DFT results

When Ti6TaVC4 in Cm, No. 8 is calculated with PBE, the lattice parameter a is 10.49 Å, the unit-cell parameter b is 6.045 Å and the cell length c is 6.060 Å.
When a (001)-oriented surface of ordered Ge0.5Si0.5O2 in C2, No. 5 (6.3 Å film) is calculated with HSE06@PBE, the calculated min. direct gap is 4.970 eV.